KIrTe2 (P-3m1)
functional: DFT-HSE06
remark: doubtful
hole conductivity effective mass (directional harmonic mean): 0.703 m0

InGa4Al2Sb7 (R3m)
functional: DFT-r2SCAN
hole conductivity effective mass (directional harmonic mean): 0.105 m0

RbGaGeBr2Cl4 (C2)
functional: DFT (LDA)
hole conductivity effective mass (directional harmonic mean): 2.274 m0

CsAgTe (P-6m2)
functional: vdW-DF3-opt2
hole conductivity effective mass (directional harmonic mean): 0.243 m0
Voigt–Reuss–Hill shear modulus: 14.44 GPa
VRH Young's modulus: 36.56 GPa
elastic stiffness constant C11: 61.11 GPa
elastic stiffness constant C12: 28.94 GPa

Ba4SnSiS8 (Pm)
functional: DFT-PBEsol
remark: doubtful
hole conductivity effective mass (directional harmonic mean): 0.521 m0

TlInPbBr2I2 (Cm)
functional: DFT-PBEsol
remark: doubtful
hole conductivity effective mass (directional harmonic mean): 0.798 m0

HBiS2 (C2/m)
functional: DFT (LDA)
hole conductivity effective mass (directional harmonic mean): 0.203 m0
Γ-point frequency of the computational cell's topmost phonon branch: 2546 cm^-1

LiCuGa2SeS3 (P1)
functional: HSEsol
hole conductivity effective mass (directional harmonic mean): 0.547 m0
Voigt–Reuss–Hill shear modulus: 29.82 GPa
VRH Young's modulus: 77.51 GPa
Γ-point frequency of the computational cell's topmost phonon branch: 410.6 cm^-1
energy relative to the composition-weighted average of LiCuGa2Se4 and LiCuGa2S4 in their I-4 forms: 3.873 meV per atom
Poisson's ratio (Hill): 0.300

Rb5NaSOTe (P4mm)
functional: DFT (LDA)
hole conductivity effective mass (directional harmonic mean): 1.707 m0
energy relative to the composition-weighted average of Rb5NaO2Te and Rb5NaS2Te in their P4/mmm forms: 4.213 meV per atom

Na2AlGaSe4 (I-42m)
functional: TM
remark: doubtful
hole conductivity effective mass (directional harmonic mean): 0.636 m0

BaLa2O4 (Fd-3m)
functional: DFT-PBEsol
hole conductivity effective mass (directional harmonic mean): 1.298 m0
Voigt–Reuss–Hill shear modulus: 28.18 GPa
VRH Young's modulus: 76.91 GPa
elastic stiffness constant C11: 119.2 GPa
elastic stiffness constant C12: 82.34 GPa
elastic stiffness constant C44: 37.44 GPa

CsBaBr3 (Pnma)
functional: optPBE-vdW
hole conductivity effective mass (directional harmonic mean): 1.681 m0

Ca2ZnO3 (Immm)
functional: DFT-PBEsol
hole conductivity effective mass (directional harmonic mean): 1.784 m0
Voigt–Reuss–Hill shear modulus: 54.59 GPa
VRH Young's modulus: 141.4 GPa
Poisson's ratio (Hill): 0.295
polycrystalline longitudinal sound velocity: 6.661 km/s

Mg3BN3 (P4/mmm)
functional: DFT-r2SCAN
remark: doubtful
hole conductivity effective mass (directional harmonic mean): 0.821 m0

CaAl2Se3S (Ccc2)
functional: TPSS
hole conductivity effective mass (directional harmonic mean): 0.661 m0

ordered Sc0.6Ga0.4N (C2/m)
functional: DFT-PBEsol
hole conductivity effective mass (directional harmonic mean): 0.482 m0
Voigt–Reuss–Hill shear modulus: 121.0 GPa
VRH Young's modulus: 305.5 GPa
Poisson's ratio (Hill): 0.262
polycrystalline longitudinal sound velocity: 8.297 km/s

Mg6TeS5 (Cm)
functional: DFT-r2SCAN
remark: doubtful
hole conductivity effective mass (directional harmonic mean): 0.991 m0

Sn2F3Cl (Cmcm)
functional: DFT-PBEsol
remark: doubtful: two programs disagree under PBEsol
hole conductivity effective mass (directional harmonic mean): 1.060 m0

BaN6 (Fddd)
functional: optB88-vdW
remark: doubtful
hole conductivity effective mass (directional harmonic mean): 4.433 m0

Ba3SrSn2Te6 (Cm)
functional: DFT-r2SCAN
remark: doubtful
hole conductivity effective mass (directional harmonic mean): 0.547 m0

HgZn4Se3Te2 (Imm2)
functional: MVS
remark: doubtful
hole conductivity effective mass (directional harmonic mean): 0.367 m0

BeCu2GeTeSe3 (P1)
functional: r2SCAN+D3(BJ)
hole conductivity effective mass (directional harmonic mean): 0.230 m0
energy relative to the composition-weighted average of BeCu2GeTe4 and BeCu2GeSe4 in their I-4 forms: 15.07 meV per atom

BaAs2P (C2/m)
functional: DFT-r2SCAN
hole conductivity effective mass (directional harmonic mean): 0.572 m0
Voigt–Reuss–Hill shear modulus: 23.23 GPa
VRH Young's modulus: 58.75 GPa
Poisson's ratio (Hill): 0.265
polycrystalline longitudinal sound velocity: 3.864 km/s

NaCu2Ag3Cl6 (C2)
functional: GFN1-xTB (tight binding)
remark: doubtful
hole conductivity effective mass (directional harmonic mean): 5.109 m0